When Cs2PbTe2 [Ibam] (+1.2% biaxial strain in the (001) plane) is calculated with r²SCAN+rVV10, the theoretical minimum direct band gap is 1.894 eV. We ran HSE06 hybrid DFT on rocksalt TlCl (+1% (110) biaxial strain) and found that its theoretical minimum direct band gap is 3.352 eV, its total energy per atom referenced to zero strain is 0.457 meV/atom and its avg. in-plane stress (+ = tension) is 0.260 GPa. Measurements on unstrained TlCl (Pm-3m) find a smallest direct gap of 3.42 eV. We ran HSE06 hybrid DFT on BaSrYVO<sub>6</sub> [I-4, no. 82] and found that its theoretical minimum direct band gap is 2.999 eV. When SrH<sub>4</sub>O<sub>2</sub>Br<sub>2</sub> [C2/m, no. 12] is calculated with HSE06 hybrid DFT, the theoretical minimum direct band gap is 6.177 eV.